Computed values

We ran r2SCAN+rVV10 on a loss peak (mostly the symmetric N-H stretch of weakly hydrogen-bonded NH2 bonded to Si) in the infrared difference spectrum (after less before, reacting groups only, field normal to the surface, 20 cm-1 line width) of the step N-H* + SiMe3(NMe2) → N-SiMe3* + HNMe2 on α-cristobalite SiO2(101) with 4.9 NH2 per nm² (1.6 nm² cell) (remark: not checked against measurements; one of several forms of this termination; the product may have lower forms) and found that its decrease in IR intensity per cell (single-line equivalent, matched by peak height) is 1.0 km/mol.
When a pair of neutral Pd and Ta atoms in vacuum (spin treatment: unrestricted, state: lowest found) is calculated with scalar-relativistic r2SCAN (remark: spin-contaminated, so the true ground state's may differ), the net unpaired electron count at an internuclear distance of 0.8 Å is 3.
When interstitial H (charge +1; 0.4 Å into the amorphous SiO2 from the interface; nearest its centre are H at 0.0 Å, Si at 1.5 Å and O at 2.4 Å) in a stack of SiO2 on Si(001) under 1.5% biaxial tension is calculated with PBEsol on HSE06 geometries (remark: atoms' shifts narrowly missed their lab check; one small model of the interface; includes a wider rearrangement of the stack), the initial-state shift in the 2p binding energy of one silicon atom caused by the defect centered 3.0 Å away is 1.43 eV, the initial-state shift in the 2p binding energy of one silicon atom caused by the defect centered 3.1 Å away is 0.89 eV, the initial-state shift in the 1s binding energy of one oxygen atom caused by the defect centered 3.1 Å away is 0.31 eV, the defect-induced Si 2p XPS binding energy shift in the initial-state approximation, averaged over 2 atoms located 3.2 Å from the center of the defect is 0.36 eV, the initial-state shift in the 2p binding energy of one silicon atom caused by the defect centered 3.3 Å away is 0.37 eV and the initial-state shift in the 1s binding energy of one oxygen atom caused by the defect centered 3.5 Å away is 0.28 eV.
When the aqueous-phase attack of the H₂F₃⁻ ion that cleaves the Si–N bond of Si(OH)₃-NH₂ (a cluster representing silicon nitride) (plus 3 explicit H2O, etchant conc. 1 M, proceeding associatively) is calculated with PBE0-D3(BJ)/SMD//B3LYP-D4 (remark: this method missed its lab check; ωB97M-V's Si-N barriers are far below those from measured etch rates), the Gibbs free energy of activation ΔG‡ at 25 °C for the greatest climb from the reactants or any previously reached minimum is 28.9 kJ mol⁻¹ and the per-bond log10 TST rate (rate in s⁻¹) for 1 M etchant at T = 25 °C is 7.7.
We ran HSE06 on r2SCAN geometries on an O atom (bonded to 4 In; 2.78 Å from the defect) at an O vacancy holding two H (charge 0; as two H on metals; the missing O was bonded to 1 In and 3 Zn; nearest metals Zn at 1.9 Å, Zn at 2.1 Å, In at 2.1 Å, Zn at 2.8 Å and Zn at 3.3 Å) in amorphous In-Ga-Zn oxide (In:Ga:Zn = 3:1:1) (remark: such values missed their lab check; a learned potential made the glass) and found that its ¹⁷O quadrupolar coupling constant C_Q is 1.79 MHz.
We ran r²SCAN on interstitial O near the interface of amorphous HfO2 on amorphous InGaZn4O7 (1.2 Å into the amorphous HfO2 from interface 1, bonded to 2 O at charge +2, bonded to 2 Hf + 1 Zn at charge -2, Fermi level at the VBM of amorphous InGaZn4O7, against O2 molecules) (remark: one site in one model; includes a wider rearrangement of the stack; the defect moves or rebonds away from this site; not checked against measurements) and found that its defect formation energy in charge state -2 is 2.28 eV.
When gaseous InCp (name: (cyclopentadienyl)indium) is calculated with ωB97M-V//ωB97X-D3(BJ) (remark: not checked against measurements; more diffuse functions might bind the anion more; the ion is at best metastable), the EA_ad (rearranged anion structure) is -0.25 eV and the VDE of the anion after isomerisation is 0.13 eV.
We ran HSE06 on r2SCAN geometries on a Ga atom (neighbours O at 1.81, 1.83, 1.86 and 1.94 Å; nearest metal In at 2.98 Å; 5.4 Å from the defect) at an O vacancy holding one H (charge 0; as H on metal; the missing O was bonded to 3 In; nearest metals In at 2.0 Å, In at 2.2 Å, In at 2.4 Å, Zn at 3.4 Å and Zn at 3.5 Å) in non-crystalline In–Ga–Zn oxide with [In]:[Ga]:[Zn] = 3:1:2 (remark: not checked against measurements; a learned potential made the glass; it may ionize in a larger cell; this method's Ga and In couplings were 30 to 70% too small in two measured radicals; the isotropic part lacks core polarization; this form is never the stable one in HSE06) and found that its isotropic average Tr(A)/3 of the ⁶⁹Ga hyperfine tensor is 113 MHz, its smallest-magnitude principal value of the ⁶⁹Ga hyperfine tensor is 110 MHz, its ⁶⁹Ga hyperfine coupling Ayy (intermediate-magnitude principal value) is 110 MHz and its ⁶⁹Ga hyperfine tensor eigenvalue of greatest magnitude is 120 MHz.
We ran scalar-relativistic Hartree-Fock on a pair of neutral Al and Sc atoms in vacuum (lowest-energy electronic solution found, classical scattering integral over the repulsive part of the pair potential, energy as ECM) (remark: not checked against measurements) and found that its momentum-transfer cross section at 100 eV is 3.32 Å², its momentum-transfer cross section at 300 eV is 1.77 Å², its momentum-transfer cross section at 1000 eV is 0.764 Å² and its momentum-transfer cross section at 3000 eV is 0.334 Å².
When an O atom (neighbours Ga at 1.82 Å (which has 4 O), Ga at 1.85 Å (4 O), Zn at 1.94 Å (4 O)) in amorphous InGaZnO₄ with a low mass density of 5.24 g cm⁻³ (pristine structure from quench run 7) is calculated with HSE06 ΔSCF on r2SCAN geometries (remark: not checked against measurements; a learned potential made the glass), the O 1s chemical shift in binding energy, referenced to the average of all O sites in the defect-free film is 0.52 eV.
We ran ωB97M-V//ωB97X-D3(BJ) on the gas-phase dissociation C5Me5⁻ → C10H14 (SMILES C=C1C(C)=C(C)C(C)=C1C) + H⁻ (parent molecule: pentamethylcyclopentadienyl radical) (remark: not checked against measurements) and found that its 0 K dissociation energy is 2.72 eV.
We ran HSE06 on Cr(Al) in CuAu-ordered Ga₀.₅Al₀.₅As (space group P-4m2, tetragonal) (alloy with ordered site occupancies) (remark: less sure for a partly filled d or f shell; this method missed its lab check) and found that its (0/1+) level relative to the valence band maximum is 0.23 eV, its (0/1+) level's depth below the conduction band minimum is 1.61 eV, its (1-/0) level relative to the valence band maximum is 0.83 eV and its (1-/0) level's depth below the conduction band minimum is 1.02 eV.